{"compound": "tetragonal EuZnSbF", "space_group": "P4/nmm", "system": "shear strain of +2.25% between the [001] and [100] directions", "method": "r²SCAN", "net spin moment [Bohr magnetons per atom]": 1.74}
{"compound": "trigonal BaCaIrZn6", "space_group": "P3m1", "method": "HSE", "DOS within ~0.2 eV of EF [states/eV per atom]": 0.375}
{"compound": "LiAuH2", "space_group": "R-3m", "method": "r2SCAN50", "calculated band gap [eV]": 3.32}
{"compound": "tetragonal BaMgTe2", "space_group": "P4/mmm", "method": "SCAN", "remark": "doubtful: the gap is so narrow that the bands may be inverted", "electron band mass [m_e]": 0.20}